Computed values

formula; space group; functional; remark; total energy with respect to the Pnc2 structure [meV per atom]
VOF3; P-421m; PET-OMAD-S (machine-learned potential); doubtful: it includes the strain energy of another functional's geometry; -86.80